Simulation summary

crystal & symmetry & system & theory & remark & result \\
\hline
Sc2Ge2S5 & P-3m1 & - & rev-vdW-DF2 & - & mean atomic volume 21 Å³/atom \\
AgCu2Al3 & P2/m, monoclinic & - & PET-OMAD-S (machine-learned potential) & without LO-TO splitting & ω_max(Γ) 320 cm^-1 \\
Sn2S3Se & Pm & sheet, 1 layer & r²SCAN+rVV10 & doubtful & CBM effective mass 0.35 mₑ \\
SrPdPtAs2 & Cmme, orthorhombic & cobalt substituting for platinum, 1 in every 6 substituted & GGA-PBEsol & - & substitution energy E_sub 0.4 eV \\
LaNi2Pt3 & Cmmm, orthorhombic & - & GGA-PBE & - & magnetization M 0.1 μB/atom \\
Cd2ZnSTe2 & Cm & - & GGA-PBE & - & a-axis lattice constant 14.54 Å; lattice parameter b 4.414 Å; lattice constant c 6.240 Å; ρ 5.278 g cm⁻³; mean NN distance 2.547 Å; angle β between the conventional lattice vectors a and c 114.9 ° \\
Na3VO4 & I-42m, tetragonal & hafnium substituting for vanadium, 1-in-4 doping, with +2.4% equibiaxial strain parallel to (001) & GGA-PBEsol & - & net spin magnetic moment per cell 1 μ_B; largest atomic spin magnetic moment 0.169 μ_B \\
ordered Al0.5Ga0.5As & Cm, monoclinic & - & GGA-PBEsol & - & a-axis lattice constant 14.91 Å; lattice parameter b 4.015 Å; lattice constant c 9.578 Å; angle β between the conventional lattice vectors a and c 105.8 ° \\
LaGdH6 & R-3m, rhombohedral & neutral gadolinium-site vacancy, calculated in a cell of 32 atoms & GGA-PBE & - & avg. 1NN radial relaxation around the defect (+ outward, − inward) 0.189 Å; maximum displacement of a host atom from its unrelaxed position 0.207 Å \\
Hf3ZrN4 & Pm-3m & - & r²SCAN & - & mean atomic volume 12 Å³/atom \\
BiSbSe2Te & P2/m, monoclinic & - & PBE+D3(BJ) & - & formation energy from the elements -0.3 eV atom⁻¹ \\
(10-10) 4H-Ge surface & P63/mmc, hexagonal & slab thickness 6.9 Å, H-passivated & LDA & - & conduction band minimum below the vacuum level 3.5 eV \\
(11-20) CdAs2O6 surface & P-31m, trigonal & 9.8 Å thick film & HSE06@PBE & - & conduction band minimum below the vacuum level 5.9 eV \\
(001) MoCrSi2 surface & P21, monoclinic & 14.1 Å thick film & r²SCAN & - & work function 4.0 eV \\
Al2BAs3 & P3m1 & (11-20) surface, 5.8 Å film & HSE06 & doubtful: the step to a band edge, which was taken from another method's bands, may not hold here & ionisation energy 5.0 eV \\
(001) PtGe2 surface & Pnnm, orthorhombic & 7.3 Å thick film & PET-OMat-S (machine-learned potential) & - & surface formation energy 0.9 J m⁻² \\
NbMo3S8 & Imm2, orthorhombic & nitrogen substituting for sulfur (site 4 of 4), 3.12% N substitution & PBE+D3(BJ) & - & a-axis lattice constant 3.186 Å; lattice parameter b 23.90 Å; lattice constant c 5.521 Å; average distance from the dopant site to its 3 nearest neighbors 2.002 Å; volume change per atom -0.173 % \\
ordered Ga0.75Al0.25As & P-42m, tetragonal & biaxially strained by -1.2% in the (001) plane & r²SCAN & - & a-axis lattice constant 5.612 Å; lattice constant c 5.721 Å \\
1T-HfSe2 & P-3m1, trigonal & free-standing 2D crystal, 5-layer-thick film & GGA-PBE & - & ionisation energy 5.6 eV \\
MgCdZn2S4 & P3m1 & (11-20) surface, 3.9 Å film & PBE+D3(BJ) & - & ionisation energy 6.3 eV \\
InGa2Sb3 & P3m1, trigonal & - & PBE+D3(BJ) & - & calculated E_LUMO − E_HOMO 0.000 eV \\
ordered Hf0.75Ti0.25S2 & P-3m1, trigonal & free-standing 2D crystal, 2-layer-thick film & GGA-PBE & - & calculated direct band gap 0.677 eV \\
B1 AlN & - & carbon substituting for nitrogen, 3.7% C substitution & PBE0+D3(BJ)-ATM & doubtful & net spin magnetic moment per cell 1 μ_B; largest atomic spin magnetic moment 0.303 μ_B \\
Li2CN2 & I4/mmm, tetragonal & - & HSE06@PBE & - & calculated band gap 4.9 eV \\